crystal  symmetry  system  method  remark  ΔE_sub [eV]
B2 RuSi  -  Ga at the Si position, 1 in 16  PET-OMAD-S (machine-learned potential)  -  0.41
pyrite-type PtSb₂  Pa3̄  Si at the Sb position, 1 in 32  PET-MAD-S 1.6 (machine-learned potential)  -  0.39
TiZr₂HfO₈  Fmm2  Cl at the O position (4-fold site), 1 in 16  LAK  doubtful: it includes the strain energy of another functional's geometry  3.99
VSiC₂  R3m  Fe at the vanadium position, 1 in 7  PET-OMat-S (machine-learned potential)  -  0.98
Hg₂CdSeTe₂  P3m1  Sb at the Se position, 1 in 4  MACE-MPA-0 (machine-learned potential)  -  0.74
Sn₃Ge₄Si₃  Cm  P at the Si position (site 2 of 3), 1 in 9  PET-MAD-S 1.6 (machine-learned potential)  -  -0.09
Pt₃S₂Se₄  P3̄m1  Ga at the Pt position (next to 6 Se), 1 in 12  PBE+D3(BJ)  -  -0.26
CaF2-type NiSi₂  -  Co at the Ni position, 1 in 16  r2SCAN  doubtful  -0.55
D022 Al₃Ta  -  Hf at the Ta position, 1 in 9  PET-OMat-S (machine-learned potential)  -  -0.15
TaWS2Se2  P-6m2  In substituting for Ta, 1 in 4  PET-MAD-S 1.6 (machine-learned potential)  doubtful: it includes the strain energy of another functional's geometry  3.52
Al₂Mo₃TiC₂  P3m1  N at the C position (next to 3 Mo and 3 Ti), 1 in 8  PBE  doubtful: it includes the strain energy of another functional's geometry  -1.26
C  R3̄m  substitutional N impurity, under +0.5% of biaxial strain in the (111) plane, 1 in 32  PBE  doubtful: it includes the strain energy of another functional's geometry  4.48
SnSi₂Ge₃  P3m1  Sb at the Ge position (next to 1 Ge and 3 Sn), 1 in 12  LDA  -  0.77
NbTi₃CN₃  R3m  Mo at the Ti position (site 1 of 3), 1 in 12  MACE-MPA-0 (machine-learned potential)  -  2.94
CuBa₂HgO₄  P4/mmm  Ag at the Hg position, 1 in 4  r2SCAN  doubtful: it includes the strain energy of another functional's geometry  0.43
Al₁₀WNb  P312  Ge at the Al position (site 2 of 5), 1 in 30  PBE  -  0.45
BiK₃O₃  P2₁3  Pb at the Bi position, 1 in 4  PBEsol  -  1.52
Ge₃Si  Pmn2₁  In at the Si position, 1 in 8  PET-OMAD-S (machine-learned potential)  -  0.59
rutile-type IrO₂  -  F at the O position, 1 in 16  rev-vdW-DF2  doubtful: it includes the strain energy of another functional's geometry  0.49
ScYO₃  R32  Cl at the O position (site 1 of 2), 1 in 18  SevenNet-l3i5 (machine-learned potential)  -  3.42
AlCu  R-3m  Zn substituting for Al, 1 in 16  PBE  doubtful: it includes the strain energy of another functional's geometry  0.19
VMg₂Br₆  P3̄1m  Mn at the Mg position, 1 in 6  r2SCAN  doubtful: it includes the strain energy of another functional's geometry  1.40
Zn₂C  Pnnm  Pt at the Zn position, 1 in 16  PBEsol  -  0.36
Hf2CN  R-3m  Zr substituting for Hf, 1 in 14  PET-OMAD-S (machine-learned potential)  -  0.07